Calculated properties

* ThMgAl44Si14 (space group P4/m): GGA-PBEsol ρ_calc 3.15 g/cm³, energy above the lowest-energy combination of other phases 104 meV atom⁻¹, density of states at the Fermi level 0.41 per eV per atom
* Ag2B4O7 (space group P31m), no spin: r²SCAN ρ_calc 4.22 g/cm³, E_coh per atom 5.82 eV atom⁻¹
* Pt8Cu7In3 (space group Cmmm): vdW-DF-cx ρ_calc 14.96 g/cm³, energy above the lowest-energy combination of other phases 31 meV atom⁻¹, density of states at the Fermi level 0.34 per eV per atom
* ThTaN3 (space group Pnma): GGA-PBEsol ρ_calc 9.51 g/cm³, energy above the lowest-energy combination of other phases 16 meV atom⁻¹
* Ti3Te2 (space group I4/mmm): r²SCAN+rVV10 ρ_calc 6.01 g/cm³, energy above the lowest-energy combination of other phases 76 meV atom⁻¹, E_coh per atom 4.59 eV atom⁻¹, density of states at the Fermi level 0.68 per eV per atom
* Al2Ti3O2N4 (space group R-3m): r²SCAN ρ_calc 4.23 g/cm³, energy above the lowest-energy combination of other phases 129 meV atom⁻¹, E_coh per atom 6.34 eV atom⁻¹, density of states at the Fermi level 0.25 per eV per atom
* Sc2ZrNi2 (space group C2/m): r²SCAN ρ_calc 5.44 g/cm³, energy above the lowest-energy combination of other phases 36 meV atom⁻¹, E_coh per atom 4.97 eV atom⁻¹, density of states at the Fermi level 0.80 per eV per atom
* IrS (space group P4_2/mmc): r²SCAN+rVV10 ρ_calc 11.08 g/cm³, energy above the lowest-energy combination of other phases 356 meV atom⁻¹, E_coh per atom 5.41 eV atom⁻¹, density of states at the Fermi level 0.77 per eV per atom
* EuCo5 (space group P6/mmm): r²SCAN ρ_calc 8.68 g/cm³, E_coh per atom 4.26 eV atom⁻¹, density of states at the Fermi level 0.877 per eV per atom
* KCoO2 (space group P4/nmm): r²SCAN+U ρ_calc 3.78 g/cm³, energy above the lowest-energy combination of other phases -30 meV atom⁻¹ [observed: density 3.65 g/cm³ (tetragonal, powder, directly measured, not X-ray density)]
* SrTa2O6 (space group Pnma): r²SCAN ρ_calc 7.64 g/cm³, energy above the lowest-energy combination of other phases -30 meV atom⁻¹, E_coh per atom 7.16 eV atom⁻¹
* LiCa6Cu22 (space group Fm-3m): r²SCAN ρ_calc 5.96 g/cm³, energy above the lowest-energy combination of other phases 40 meV atom⁻¹, E_coh per atom 3.51 eV atom⁻¹, density of states at the Fermi level 0.34 per eV per atom
* Ge3As2Te6 (space group R-3m): rev-vdW-DF2 ρ_calc 6.25 g/cm³, energy above the lowest-energy combination of other phases 9 meV atom⁻¹ [observed: density 6.29 g/cm³ (trigonal, X-ray density)]
* BaPbTe2 (space group P41212): r²SCAN+rVV10 ρ_calc 6.31 g/cm³, E_coh per atom 3.85 eV atom⁻¹
* ordered Ga0.5Al1.5O3 (space group R-3): r²SCAN ρ_calc 4.49 g/cm³, E_coh per atom 5.92 eV atom⁻¹
* Y3Si2 (space group R-3): r²SCAN ρ_calc 4.26 g/cm³, energy above the lowest-energy combination of other phases 57 meV atom⁻¹, E_coh per atom 5.09 eV atom⁻¹, density of states at the Fermi level 0.57 per eV per atom
* Pt3Pb3Bi4 (space group P4/m): r²SCAN ρ_calc 12.88 g/cm³, energy above the lowest-energy combination of other phases 76 meV atom⁻¹, E_coh per atom 3.63 eV atom⁻¹, density of states at the Fermi level 0.45 per eV per atom
* Cs2NaGdH2F4 (space group P-3m1): r²SCAN ρ_calc 4.55 g/cm³, energy above the lowest-energy combination of other phases 38 meV atom⁻¹, E_coh per atom 3.95 eV atom⁻¹
* Sc2SnS4 (space group P2/m): r²SCAN ρ_calc 3.46 g/cm³, E_coh per atom 4.96 eV atom⁻¹
* VO2(IO3) (space group P2): r²SCAN+D4 ρ_calc 4.48 g/cm³, energy above the lowest-energy combination of other phases 23 meV atom⁻¹
* Cd2Ga3As3Se2 (space group Imm2): r²SCAN+rVV10 ρ_calc 5.51 g/cm³, E_coh per atom 3.16 eV atom⁻¹
* MgWN2 (space group P6_3/mmc): r²SCAN ρ_calc 10.13 g/cm³, energy above the lowest-energy combination of other phases -198 meV atom⁻¹, E_coh per atom 5.89 eV atom⁻¹
* Fe6O7 (space group C2): r²SCAN+U+rVV10 ρ_calc 5.24 g/cm³
* Pd19Tl5 (space group Pmm2): r²SCAN ρ_calc 12.92 g/cm³, energy above the lowest-energy combination of other phases 31 meV atom⁻¹, E_coh per atom 3.86 eV atom⁻¹, density of states at the Fermi level 0.58 per eV per atom
* Sc2HTe (space group P4/nmm): r²SCAN+rVV10 ρ_calc 4.75 g/cm³, energy above the lowest-energy combination of other phases 153 meV atom⁻¹, E_coh per atom 4.15 eV atom⁻¹, density of states at the Fermi level 0.58 per eV per atom
* Sc2GeN2 (space group P4/nmm), no spin: r²SCAN ρ_calc 4.38 g/cm³, E_coh per atom 5.77 eV atom⁻¹, density of states at the Fermi level 0.174 per eV per atom
* Zr2O (space group P-3m1): r²SCAN ρ_calc 6.83 g/cm³, energy above the lowest-energy combination of other phases 73 meV atom⁻¹, E_coh per atom 6.65 eV atom⁻¹, density of states at the Fermi level 0.28 per eV per atom
* Ba7LaCo3FeMo4O24 (space group R3m): r²SCAN ρ_calc 6.69 g/cm³, energy above the lowest-energy combination of other phases 26 meV atom⁻¹, E_coh per atom 5.75 eV atom⁻¹, density of states at the Fermi level 0.11 per eV per atom
* TaGaB (space group Cmcm): r²SCAN ρ_calc 11.57 g/cm³, energy above the lowest-energy combination of other phases 162 meV atom⁻¹, E_coh per atom 6.09 eV atom⁻¹, density of states at the Fermi level 0.31 per eV per atom
* Mg3P2 (space group Ia-3): r²SCAN ρ_calc 2.07 g/cm³, energy above the lowest-energy combination of other phases -212 meV atom⁻¹, E_coh per atom 3.20 eV atom⁻¹ [observed: density 2.055 g/cm³]
* TlAuSe2 (space group Cmcm): r²SCAN ρ_calc 7.03 g/cm³, E_coh per atom 2.84 eV atom⁻¹
* AcNi2As2 (space group Imm2): r²SCAN ρ_calc 8.57 g/cm³, E_coh per atom 4.54 eV atom⁻¹, density of states at the Fermi level 0.499 per eV per atom